First-principles data

| formula | symmetry | case | method | remark | E_surf [J/m2] |
|---|---|---|---|---|---|
| MnCo4Ga5 | P4/mmm | (110) face, 7.9 Å thin film | LDA | doubtful: it includes the strain energy of another functional's geometry | 2.0 |
| La3GaSi | P21/m | (010) surface, 9.7 Å film | GGA-PBEsol | - | 1.0 |
| Nb3Al2 | P4/mbm | (100) face, 7.0 Å thin film | r2SCAN+SOC | doubtful: it includes the strain energy of another functional's geometry | 2.6 |
| HPN2 | P212121 | (100) face, 7.0 Å thin film | LDA | doubtful: it includes the strain energy of another functional's geometry | 2.2 |
| LiCrSe2 | P-3m1 | (11-20) face, 10.9 Å thin film | r2SCAN+rVV10 | - | 1.0 |
| Sc2Sb | P4/nmm | (101) face, 11.0 Å thin film | r2SCAN+SOC | doubtful: it includes the strain energy of another functional's geometry | 1.5 |
| cementite-type Cr3C | - | (001) face, 8.9 Å thin film | MACE-MPA-0 (machine-learned potential) | - | 3.3 |
| VNi5 | C2/m | (110) surface, 12.5 Å film | N12 | doubtful: it includes the strain energy of another functional's geometry | 2.7 |
| TaAlSi | P3212 | (0001) face, 6.7 Å thin film | WC | doubtful: it includes the strain energy of another functional's geometry | 2.2 |
| Mg3YSc3 | P63/m | (0001) face, 10.5 Å thin film | LDA | doubtful: it includes the strain energy of another functional's geometry | 1.1 |
| MoNiCu2 | P4mm | (110) face, 7.3 Å thin film | PET-OMat-S (machine-learned potential) | - | 2.1 |
| Cd2SnO4 | C2/m | (010) face, 8.2 Å thin film | GGA-PBEsol | - | 1.0 |
| Sc3Ru2Ni | P4/mmm | (110) face, 9.0 Å thin film | SevenNet-0 (machine-learned potential) | - | 1.5 |
| Ni2Zr2Ge3 | Cmcm | (010) face, 8.5 Å thin film | HSE06 | doubtful: it includes the strain energy of another functional's geometry | 1.0 |
| LaS2 | Pnma | (100) face, 12.1 Å thin film | GGA-PBEsol | - | 1.1 |
| ScZrCoSi2 | C2/m | (010) face, 7.7 Å thin film | LDA | doubtful: it includes the strain energy of another functional's geometry | 2.6 |
| RhAsTe | Pca21 | (100) face, 9.2 Å thin film | r²SCAN | - | 0.9 |
| Sr2BiF2 | I4/mmm | (101) face, 15.5 Å thin film | r2SCAN+SOC | - | 0.7 |
| VTlF2 | R-3m | (11-20) face, 8.2 Å thin film | GGA-PBEsol | - | 0.6 |
| PtAg3 | Pm-3m | (311) face, 3.6 Å thin film | HSE06 | doubtful: it includes the strain energy of another functional's geometry | 1.2 |
| Cd3Zn2SeTe4 | R3m | (11-20) face, 4.4 Å thin film | LDA | doubtful: it includes the strain energy of another functional's geometry | 0.3 |
| Sr2Pd | Pnma | (001) face, 9.6 Å thin film | GGA-PBEsol | - | 0.4 |
| FrTl2Cl3 | I4/mmm | (100) face, 4.7 Å thin film | r2SCAN+SOC | doubtful: it includes the strain energy of another functional's geometry | 0.1 |
| GaAlBi2 | R3m | (11-20) face, 9.0 Å thin film | r²SCAN | - | 0.4 |
| HfNb2Si2 | P4/mbm | (100) surface, 3.4 Å film | GGA-PBEsol | - | 2.9 |
| KBiO2 | C2/c | (100) face, 15.9 Å thin film | r²SCAN | - | 0.5 |
| BaMg2S3 | Immm | (010) face, 7.7 Å thin film | GAM | doubtful: it includes the strain energy of another functional's geometry | 0.4 |
| V2MoAu | P4/mmm | (110) face, 8.8 Å thin film | HSE06 | doubtful: it includes the strain energy of another functional's geometry | 2.1 |
| Ba3Pd2Ga2 | Immm | (100) surface, 6.5 Å film | r²SCAN | - | 0.6 |
| MoRh2Cu | I4/mmm | (100) face, 3.8 Å thin film | GGA-PBEsol | - | 2.7 |
| InSn5 | Cmmm | (010) face, 14.4 Å thin film | PET-OMat-S (machine-learned potential) | - | 0.3 |
| Mg2PtSn | P4/mmm | (110) surface, 4.4 Å film | MACE-MPA-0 (machine-learned potential) | - | 0.8 |